Computed values

With r2SCAN, we obtain for ZrCl₃ (space group P6₃/mcm, No. 193) an energy required to separate the solid into free neutral atoms of 4.45 eV atom⁻¹.